formula; system; method; remark; trap energy above the valence band of 1L WSe2, +1/-1 transition [eV]; transition level below conduction band of monolayer WSe2 (+1/-1) [eV]; (+1/-1) charge transition level above the VBM of amorphous HfO2 [eV]; (+1/-1) charge transition level below the CBM of amorphous HfO2 [eV]
interstitial H atom close to the interface of amorphous HfO2 with single-layer WSe2; 0.3 Å into the monolayer WSe2 from interface 1, bonded to 1 O at charge +1, bonded to 1 Hf at charge -1; HSE06+D3(BJ); "one site in one model; its depth differs with its charge; this method missed its lab check"; 1.35; 0.40; 3.71; 1.84